First-principles data

We ran DFT-PBE on Ni and found that its total magnetic moment per atom is 0.7 μ_B/atom. Experimentally, Ni (Fm-3m) has a saturation moment per atom of 0.605 μB (absolute saturation).

When Y4MnCuTi2O12 (P-1, no. 2) (-1.5% biaxial strain in the (001) plane) is calculated with DFT-PBE, the total magnetic moment per atom is 0.2 μ_B/atom.

We ran PBE+U on Gd3PtAg3 (R-3, no. 148) and found that its total magnetic moment per atom is 3.2 μ_B/atom.

We ran PBE+U on Cs2Mn2Ge2O7 (P-31m, no. 162) and found that its total magnetic moment per atom is 0.0 μ_B/atom.

We ran DFT-PBE on CoNiAl (I4mm, no. 107) (-1.5% uniaxial strain along [110]) and found that its total magnetic moment per atom is 0.3 μ_B/atom.

When Hf4ZrCoBi9 (P4/n, no. 85) is calculated with DFT-PBE, the total magnetic moment per atom is 0.0 μ_B/atom.

We ran revPBE on Cs2VPbCl6 (Fm-3m, no. 225) and found that its total magnetic moment per atom is 0.3 μ_B/atom.

When Na2NiAlF7 weberite (+3.6% shear strain between [100] and [001]) is calculated with DFT (LDA), the total magnetic moment per atom is 0.2 μ_B/atom. Experiment gives unstrained Na2NiAlF7 (Imma) a saturation moment per atom of 0.0136 μB (spontaneous moment, extrapolated to 0 K, magnetisation).